Calculated properties

When the (010) surface of Lu-Sc-Mg-Rh compound LuScMg4Rh4 (space group #65) is calculated with RPBE, the DFT-RPBE adsorption energy E_ads of H is -0.03 eV, the DFT-RPBE adsorption energy E_ads of O is -0.59 eV and the RPBE adsorption energy of H relative to that of O is 0.56 eV. We ran RPBE on the (100) surface of tapiolite-(Mn) (manganese(II) tantalate) and found that its DFT-RPBE adsorption energy E_ads of H is 0.72 eV. When Ni3(O2)4 (10-11) (space group #148) is calculated with RPBE (remark: relaxed again to a volume 8% larger than its try's), the DFT-RPBE adsorption energy E_ads of H is -1.57 eV, the DFT-RPBE adsorption energy E_ads of Cl is 0.47 eV and the RPBE adsorption energy of H relative to that of Cl is -2.04 eV. When the (111) surface of AcN2 (space group C2/c) is calculated with RPBE, the DFT-RPBE adsorption energy E_ads of H is -0.36 eV. We ran RPBE on the (103) surface of YNi2Si2 (space group I4/mmm) and found that its DFT-RPBE adsorption energy E_ads of H is -0.27 eV, its DFT-RPBE adsorption energy E_ads of N is -0.72 eV and its RPBE adsorption energy of H relative to that of N is 0.45 eV. When the (10-16) surface of molybdenum cobalt arsenide Mo2CoAs3 (space group #194) is calculated with RPBE, the DFT-RPBE adsorption energy E_ads of H is -0.47 eV, the DFT-RPBE adsorption energy E_ads of Cl is -1.17 eV and the RPBE adsorption energy of H relative to that of Cl is 0.70 eV. When Th2CN (10-14) (space group #166) is calculated with RPBE, the DFT-RPBE adsorption energy E_ads of H is -0.46 eV. We ran RPBE on the (0001) surface of Li-Pt-Ag-Sn compound Li3PtAg5Sn3 (space group #156) (slab: large) and found that its DFT-RPBE adsorption energy E_ads of H is -0.16 eV, its DFT-RPBE adsorption energy E_ads of S is -0.89 eV and its RPBE adsorption energy of H relative to that of S is 0.73 eV. When the (01-12) surface of lanthanum silver oxide LaAgO2 (space group #166) is calculated with RPBE, the DFT-RPBE adsorption energy E_ads of H is 0.34 eV. When the (001) surface of vanadium(IV) telluride (VTe2) (space group #12) is calculated with RPBE, the DFT-RPBE adsorption energy E_ads of H is 0.56 eV. When the (111) surface of γ′-Ni3Al (space group Pm-3m) is calculated with RPBE, the DFT-RPBE adsorption energy E_ads of H is -0.68 eV, the OH adsorption energy (RPBE) is -0.17 eV and the relative adsorption energy Ead(H) − Ead(OH) at the RPBE level is -0.51 eV. We ran RPBE on the (112) surface of Ti-Ta-Al compound TiTaAl6 (space group #123) (slab: large) and found that its DFT-RPBE adsorption energy E_ads of H is -0.46 eV. When the (001) surface of Cs2Pt4Ge3Si (space group P-4m2) is calculated with RPBE (remark: relaxed again to a volume 9% larger than its try's), the DFT-RPBE adsorption energy E_ads of H is 0.12 eV. We ran RPBE on the (01-11) surface of zirconium copper arsenide ZrCu2As2 (space group #164) (slab: large) and found that its DFT-RPBE adsorption energy E_ads of H is 0.60 eV, its CO adsorption energy (RPBE) is -0.58 eV and its relative adsorption energy Ead(H) − Ead(CO) at the RPBE level is 1.17 eV. When the (010) surface of praseodymium indium arsenide Pr5InAs4 (space group #63) is calculated with RPBE, the DFT-RPBE adsorption energy E_ads of H is -0.28 eV. We ran RPBE on the (111) surface of PdO2 (space group Pa-3) (slab: large) and found that its DFT-RPBE adsorption energy E_ads of H is -1.84 eV. When the (122) surface of Mn-Ni-Ga compound Mn7Ni2Ga7 (space group #25) (slab: large) is calculated with RPBE, the DFT-RPBE adsorption energy E_ads of H is -0.46 eV, the DFT-RPBE adsorption energy E_ads of N is -0.38 eV and the RPBE adsorption energy of H relative to that of N is -0.07 eV. When L12 Ni3Ge (111) (slab: large) is calculated with RPBE, the DFT-RPBE adsorption energy E_ads of H is -0.78 eV, the DFT-RPBE adsorption energy E_ads of S is -1.52 eV and the RPBE adsorption energy of H relative to that of S is 0.73 eV. We ran RPBE on the (001) surface of Pd-Pt-Be compound Pd2Pt2Be3 (space group #139) and found that its DFT-RPBE adsorption energy E_ads of H is -0.24 eV, its DFT-RPBE adsorption energy E_ads of S is -0.81 eV and its RPBE adsorption energy of H relative to that of S is 0.57 eV. We ran RPBE on the (112) surface of MgPt5Si (space group P4/mmm) and found that its DFT-RPBE adsorption energy E_ads of H is -0.49 eV. We ran RPBE on the (001) surface of nickel copper germanide NiCu47Ge6 (space group #6) (remark: relaxed again to a volume 9% larger than its try's) and found that its DFT-RPBE adsorption energy E_ads of H is -0.21 eV, its OH adsorption energy (RPBE) is -0.14 eV and its relative adsorption energy Ead(H) − Ead(OH) at the RPBE level is -0.07 eV. We ran RPBE on the (10-10) surface of Na-Pt-Ag-Sn compound Na3PtAg2Sn3 (space group #189) (slab: large) (remark: relaxed again to a volume 8% larger than its try's) and found that its DFT-RPBE adsorption energy E_ads of H is 0.05 eV, its CH3 adsorption energy (RPBE) is 1.01 eV and its relative adsorption energy Ead(H) − Ead(CH3) at the RPBE level is -0.95 eV. When the (0001) surface of lithium gold germanide Li3Au2Ge2 (space group #166) is calculated with RPBE, the DFT-RPBE adsorption energy E_ads of H is 0.50 eV, the DFT-RPBE adsorption energy E_ads of Cl is -1.53 eV and the RPBE adsorption energy of H relative to that of Cl is 2.02 eV. When the silver zinc tin arsenide AgZnSn2As4 (space group #82) (slab: large) is calculated with RPBE, the DFT-RPBE adsorption energy E_ads of H is -0.54 eV, the DFT-RPBE adsorption energy E_ads of Cl is -0.82 eV and the RPBE adsorption energy of H relative to that of Cl is 0.28 eV.